DFT results

When Sc on Si's site in diamond cubic Si in Fd-3m (in its lowest form at each charge) is calculated with hybrid DFT (HSE06), the relaxation volume (charge +1, Fermi level at the valence band top) is 4.7 Å³, the relaxation volume (charge +1, Fermi level at the conduction band bottom) is 1.9 Å³, the slope of the formation energy with tensile biaxial strain in the (001) plane (charge +1, Fermi level at the valence band top) is -36 meV/%, the slope of the formation energy with tensile strain under uniaxial stress along [110] (charge +1, Fermi level at the valence band top, minimum over orientations) is -88 meV/% and the slope of the formation energy with tensile strain under uniaxial stress along [110] (charge +1, Fermi level at the valence band top, maximum over orientations) is 54 meV/%.